According to r2SCAN, an In atom (with a share of the trapped electrons; neighbours O at 2.14, 2.18 and 2.24 Å; nearest metal Zn at 2.94 Å; 2.59 Å from the defect) at interstitial H (charge -1; as a hydroxyl; nearest metals Zn at 2.4 Å, In at 2.6 Å, In at 2.6 Å, Zn at 2.8 Å and In at 3.2 Å) in amorphous InGaZnO₄ (remark: such values missed their lab check, which had only other elements; a learned potential made the glass; it may ionize in a larger cell; metals trap two of the electrons, and in HSE06 such forms are almost never as stable as charge +1; includes a lasting rearrangement of the glass) has a C_Q(¹¹⁵In) of 186 MHz and an asymmetry ηQ of the quadrupole coupling tensor of 0.78.